Simulation summary

When a surface Hf atom (bonded to 6 O, and to N of the adsorbate; 1.8 Å below the adsorbate-free surface's top heavy atom) beside the adsorbed product of the step O-Hf(NEtMe)3* → O-HfH(NEtMe)2* + MeN=CHMe (earlier: Hf(NEtMe)4 binds at O-H and loses NEtMe as HNEtMe) on HfO2(-111) (monoclinic, hydroxylated, 2.3 terminal OH nm⁻² + 2.3 bridging OH nm⁻²) (surface concentration Γ = 0.76 nm⁻²) is calculated with HSE06 ΔSCF on r2SCAN+rVV10 geometries (remark: its lab check passed, but had no case like this; the product may have lower forms; less sure for a transition metal in a compound), the core-level Hf 4f7/2 binding-energy shift (relative to the substrate's own line) is 0.06 eV.